At the MS1 level, Ag1 Bi2 Pb1 Te4 [P2/m, No. 10] (under an applied pressure of 2 GPa) (remark: doubtful) shows a DOS near E_F (about ±0.2 eV) of 0.431 states/eV per atom.
At the sX-LDA level, sulfur (S) [I4/mmm, No. 139] shows a DOS near E_F (about ±0.2 eV) of 0.204 states/eV per atom and an average Fermi velocity of 13.95 10⁵ m/s.